Simulation summary

[r²SCAN+D3(BJ)] TeSe in P2: V/N = 31.0 Å³/atom